## theta-alumina, defect pair of Hf on the Al site and Ga on the Al site (Hf_Al–Ga_Al), charge 0, spin 1/2, on the Al site with 4 O at a mean 1.77 Å and the Al site with 6 O at a mean 1.93 Å, about C1 symmetry, nucleus: Ga with 4 O at 1.86 to 1.87 Å, part of the defect, 2.93 Å from the atom with the most spin
DD-PBE0 on HSE06 geometries results
remark: this charge is never the stable one
⁶⁹Ga quadrupole coupling constant: 15.7 MHz
Voronoi atomic spin population ρ: 0.165 electrons

## wurtzite gallium nitride, defect pair of S on the N site and Ca on the Ga site (S_N–Ca_Ga), charge +1, spin 1/2, about Cs symmetry, nucleus: Ga with 4 N at 1.93 to 1.95 Å, 4.64 Å from the atom with the most spin, mean of 2 alike
r2SCAN on HSE06 geometries results
⁶⁹Ga quadrupole coupling constant: -4.77 MHz
Voronoi atomic spin population ρ: 0.004 electrons

## IGZO [P2/m, #10], W on the Ga site (W_Ga), Ga and Zn ordered in rows, charge +2, spin 1/2, about Cs symmetry, nucleus: Ga with 5 O at 1.85 to 2.14 Å, 3.4 Å from the atom with the most spin, mean of 2 alike
PBEsol on HSE06 geometries results
remark: sensitive to the k-mesh
⁶⁹Ga quadrupole coupling constant: 27.0 MHz
Voronoi atomic spin population ρ: 0.005 electrons

## beta-Ga2O3 [C2/m], Li on Ga's site next to a vacancy of O, charge +1, spin 1/2, on the Ga site with 4 O at a mean 1.84 Å and the O site with 3 Ga at a mean 1.91 Å, about C1 symmetry, nucleus: Ga with 4 O at 1.83 to 1.86 Å, 3.32 Å from the atom with the most spin
DD-PBE0 on HSE06 geometries results
⁶⁹Ga quadrupole coupling constant: 16.7 MHz
Voronoi atomic spin population ρ: -0.002 electrons

## 4H-SiC [P63mc], C on Si's site next to Ga on Si's site, 4H polytype, charge 0, spin 1/2, on the hexagonal site of Si and the quasi-cubic site of Si, about Cs symmetry, nucleus: Ga with 4 C at 1.97 to 2.20 Å, part of the defect, 2.2 Å from the atom with the most spin
r2SCAN on HSE06 geometries results
⁶⁹Ga quadrupole coupling constant: 52.1 MHz
Voronoi atomic spin population ρ: 0.044 electrons